DFT results

compound	symmetry	system	theory	net magnetic moment μ [μB/atom]
VSnS₄	P3m1	ε_biax = -2.25% in the (0001) plane	LDA	0.17
CrPCl	-	nanosheet, uniaxial strain of +2% in the sheet plane, transverse to the shortest primitive vector	HSEsol	0.67